When [Sc(C₆H₄O₂)(OH)(H₂O)₃] in aqueous solution (octahedral, singlet, ligand bound by 2 phenolic O; ligand, in any protonation state: catecholate) is calculated with B3LYP-D4/C-PCM with 12 explicit outer waters, the mean interatomic distance from Sc to the ligand's phenolic O is 2.080 Å, the average scandium–hydroxide bond distance is 2.039 Å, the d_avg(Sc–OH₂) is 2.209 Å, the number of H-bonds donated by the solute to the outer waters is 6 and the number of H-bonds accepted from outer-shell waters is 7.